First-principles data

formula & space group & case & theory & remark & lowest principal value of the elastic dipole (positive if it expands the crystal) (charge 0) [eV] & middle principal value of the elastic dipole (positive if it expands the crystal) (charge 0) [eV] & highest principal value of the elastic dipole (positive if it expands the crystal) (charge 0) [eV] \\
\hline
wurtzite AlN & P63mc & interstitial Ge, in the lowest form on its migration path & PBEsol & a rival form or path lies close; not checked against measurements & 24.5 & 28.1 & 33.3 \\